Computed values

Co4Cu in I4/mmm, neutral V(Cu) defect, copper-rich, 25 atoms/cell by PET-OMat-S (machine-learned potential) => E_form 1.43 eV
Al5As2Sb3 in R3m, (11-20) surface plane, slab thickness = 8.4 Å by HSE06 => theoretical lowest direct bandgap 1.779 eV
W5Ag in Cmmm, (100) surface plane, slab thickness = 9.1 Å by mBEEF => electronic density of states near the Fermi level (within about 0.2 eV) 0.990 states/eV per atom
ZrCuSn in P-6m2 by GGA-PBEsol => E_form -0.42 eV per atom